Computed values

- CaVO2 (space group R-3m), temperature: 300: HSE06 share of the heat-carrying phonons' scattering that is by four-phonon collisions at 300 K by the Boltzmann equation in HSE06 5.5 %, free path beyond which half of the heat is carried at 300 K by the Boltzmann equation in HSE06 47.3 nm
- La2SnTe (space group R-3m), temperature: 300: HSE06 share of the heat-carrying phonons' scattering that is by four-phonon collisions at 300 K by the Boltzmann equation in HSE06 17.0 %, free path beyond which half of the heat is carried at 300 K by the Boltzmann equation in HSE06 43.3 nm, rise in the lattice thermal conductivity in HSE06 at 300 K with one isotope of each element 4.4 %
- Cs3Mn3V4O16 (space group P-1), temperature: 300: HSE06 share of the heat-carrying phonons' scattering that is by four-phonon collisions at 300 K by the Boltzmann equation in HSE06 24.5 %, free path beyond which half of the heat is carried at 300 K by the Boltzmann equation in HSE06 2.0 nm
- BaSrNiWO6 (space group F-43m), temperature: 300: HSE06 share of the heat-carrying phonons' scattering that is by four-phonon collisions at 300 K by the Boltzmann equation in HSE06 36.6 %, free path beyond which half of the heat is carried at 300 K by the Boltzmann equation in HSE06 2.4 nm
- GdAsTe (space group Pnma), temperature: 300: HSE06 share of the heat-carrying phonons' scattering that is by four-phonon collisions at 300 K by the Boltzmann equation in HSE06 5.0 %, free path beyond which half of the heat is carried at 300 K by the Boltzmann equation in HSE06 28.3 nm
- spinel LiCrGeO4 (space group Imma), temperature: 300: HSE06 share of the heat-carrying phonons' scattering that is by four-phonon collisions at 300 K by the Boltzmann equation in HSE06 2.0 %, free path beyond which half of the heat is carried at 300 K by the Boltzmann equation in HSE06 128.4 nm
- Gd2SnI2 (space group P-3m1), temperature: 300: HSE06+D3 share of the heat-carrying phonons' scattering that is by four-phonon collisions at 300 K by the Boltzmann equation in HSE06 10.6 %, free path beyond which half of the heat is carried at 300 K by the Boltzmann equation in HSE06 28.3 nm
- spinel magnesium chromite, temperature: 300: HSE06 share of the heat-carrying phonons' scattering that is by four-phonon collisions at 300 K by the Boltzmann equation in HSE06 3.0 %, free path beyond which half of the heat is carried at 300 K by the Boltzmann equation in HSE06 261.3 nm
- NiHfBr6 (space group R3), temperature: 300: HSE06+D3 share of the heat-carrying phonons' scattering that is by four-phonon collisions at 300 K by the Boltzmann equation in HSE06 8.8 %, free path beyond which half of the heat is carried at 300 K by the Boltzmann equation in HSE06 21.0 nm
- LuMoO4 (space group C2/c), temperature: 300: HSE06 share of the heat-carrying phonons' scattering that is by four-phonon collisions at 300 K by the Boltzmann equation in HSE06 4.7 %, free path beyond which half of the heat is carried at 300 K by the Boltzmann equation in HSE06 31.7 nm
- CuMgP2O7 (space group P2_1/c), temperature: 300: HSE06 share of the heat-carrying phonons' scattering that is by four-phonon collisions at 300 K by the Boltzmann equation in HSE06 20.1 %, free path beyond which half of the heat is carried at 300 K by the Boltzmann equation in HSE06 29.9 nm
- PdVO3 (space group P-1), temperature: 300: HSE06 share of the heat-carrying phonons' scattering that is by four-phonon collisions at 300 K by the Boltzmann equation in HSE06 6.5 %, free path beyond which half of the heat is carried at 300 K by the Boltzmann equation in HSE06 55.7 nm
- CuMnCl3 (space group R-3), temperature: 300: HSE06+D3 share of the heat-carrying phonons' scattering that is by four-phonon collisions at 300 K by the Boltzmann equation in HSE06 15.5 %, free path beyond which half of the heat is carried at 300 K by the Boltzmann equation in HSE06 28.8 nm
- CuMgV2O7 (space group Cc), temperature: 300: HSE06 share of the heat-carrying phonons' scattering that is by four-phonon collisions at 300 K by the Boltzmann equation in HSE06 36.3 %, free path beyond which half of the heat is carried at 300 K by the Boltzmann equation in HSE06 10.7 nm
- Sr2MnHfO6 (space group I4/m), temperature: 300: HSE06 share of the heat-carrying phonons' scattering that is by four-phonon collisions at 300 K by the Boltzmann equation in HSE06 16.4 %, free path beyond which half of the heat is carried at 300 K by the Boltzmann equation in HSE06 2.6 nm
- defect chalcopyrite manganese thiogallate, temperature: 300: HSE06 share of the heat-carrying phonons' scattering that is by four-phonon collisions at 300 K by the Boltzmann equation in HSE06 10.0 %, free path beyond which half of the heat is carried at 300 K by the Boltzmann equation in HSE06 127.0 nm
- TiV2O6 (space group Cm), temperature: 300: HSE06 share of the heat-carrying phonons' scattering that is by four-phonon collisions at 300 K by the Boltzmann equation in HSE06 7.0 %, free path beyond which half of the heat is carried at 300 K by the Boltzmann equation in HSE06 60.6 nm
- MgFeCrO4 (space group Imma), temperature: 300: HSE06 share of the heat-carrying phonons' scattering that is by four-phonon collisions at 300 K by the Boltzmann equation in HSE06 3.1 %, free path beyond which half of the heat is carried at 300 K by the Boltzmann equation in HSE06 180.6 nm
- Cr5(PO4)4 (space group P-1), temperature: 300: HSE06 share of the heat-carrying phonons' scattering that is by four-phonon collisions at 300 K by the Boltzmann equation in HSE06 15.9 %, free path beyond which half of the heat is carried at 300 K by the Boltzmann equation in HSE06 34.2 nm
- Bi2NiO6 (space group P42/mnm), temperature: 300: HSE06 share of the heat-carrying phonons' scattering that is by four-phonon collisions at 300 K by the Boltzmann equation in HSE06 4.7 %, free path beyond which half of the heat is carried at 300 K by the Boltzmann equation in HSE06 56.6 nm
- CoTi2O5 (space group Cmcm), temperature: 300: HSE06 share of the heat-carrying phonons' scattering that is by four-phonon collisions at 300 K by the Boltzmann equation in HSE06 8.7 %, free path beyond which half of the heat is carried at 300 K by the Boltzmann equation in HSE06 57.8 nm
- TlCuF6 (space group R-3), temperature: 300: HSE06 share of the heat-carrying phonons' scattering that is by four-phonon collisions at 300 K by the Boltzmann equation in HSE06 15.9 %, free path beyond which half of the heat is carried at 300 K by the Boltzmann equation in HSE06 40.9 nm
- Gd2TiO5 (space group Pnma), temperature: 300: HSE06 share of the heat-carrying phonons' scattering that is by four-phonon collisions at 300 K by the Boltzmann equation in HSE06 3.5 %, free path beyond which half of the heat is carried at 300 K by the Boltzmann equation in HSE06 67.6 nm
- ZnMnSi2O6 (space group P21/c), temperature: 300: HSE06 share of the heat-carrying phonons' scattering that is by four-phonon collisions at 300 K by the Boltzmann equation in HSE06 10.1 %, free path beyond which half of the heat is carried at 300 K by the Boltzmann equation in HSE06 7.2 nm
- GaGe2Sb (space group I-42d), temperature: 300: HSE06 share of the heat-carrying phonons' scattering that is by four-phonon collisions at 300 K by the Boltzmann equation in HSE06 9.3 %, free path beyond which half of the heat is carried at 300 K by the Boltzmann equation in HSE06 226.1 nm
- MnWO4 (space group P2/c), temperature: 300: HSE06 share of the heat-carrying phonons' scattering that is by four-phonon collisions at 300 K by the Boltzmann equation in HSE06 6.7 %, free path beyond which half of the heat is carried at 300 K by the Boltzmann equation in HSE06 12.9 nm
- trirutile-type nickel tantalate, temperature: 300: HSE06 share of the heat-carrying phonons' scattering that is by four-phonon collisions at 300 K by the Boltzmann equation in HSE06 12.0 %, free path beyond which half of the heat is carried at 300 K by the Boltzmann equation in HSE06 21.2 nm
- cavoite (CaV3O7), temperature: 300: HSE06 share of the heat-carrying phonons' scattering that is by four-phonon collisions at 300 K by the Boltzmann equation in HSE06 11.2 %, free path beyond which half of the heat is carried at 300 K by the Boltzmann equation in HSE06 28.1 nm
- Na2Ni3O6 (space group C2/m), temperature: 300: HSE06 share of the heat-carrying phonons' scattering that is by four-phonon collisions at 300 K by the Boltzmann equation in HSE06 10.3 %, free path beyond which half of the heat is carried at 300 K by the Boltzmann equation in HSE06 22.5 nm
- tin sesquioxide (space group R-3): HSE06+D3 share of the heat-carrying phonons' scattering that is by four-phonon collisions at 300 K by the Boltzmann equation in HSE06 3.7 %, free path beyond which half of the heat is carried at 300 K by the Boltzmann equation in HSE06 178.2 nm, mean lattice thermal conductivity with one isotope of each element at 300 K by the Boltzmann equation in HSE06 19.30 W/(m K), rise in the lattice thermal conductivity in HSE06 at 300 K with one isotope of each element 2.5 %
- CuCr2O4 (space group I41/amd), temperature: 300: HSE06 share of the heat-carrying phonons' scattering that is by four-phonon collisions at 300 K by the Boltzmann equation in HSE06 7.0 %, free path beyond which half of the heat is carried at 300 K by the Boltzmann equation in HSE06 17.6 nm
- YMoO3 (space group Pnma), temperature: 300: HSE06 share of the heat-carrying phonons' scattering that is by four-phonon collisions at 300 K by the Boltzmann equation in HSE06 24.9 %, free path beyond which half of the heat is carried at 300 K by the Boltzmann equation in HSE06 4.3 nm